First-principles data

PbCdHgSeTe2 in Cm
functional: GGA-PBEsol
ΔHf: -0.28 eV atom⁻¹

MgCo6Si5Ge in P-6m2
functional: PET-OMat-S (machine-learned potential)
ΔHf: -0.40 eV atom⁻¹

InAlO3 in C2/m
functional: GGA-PBE
ΔHf: -2.22 eV atom⁻¹

Zr3Cd in Pm-3m
functional: GGA-PBEsol
ΔHf: -0.12 eV atom⁻¹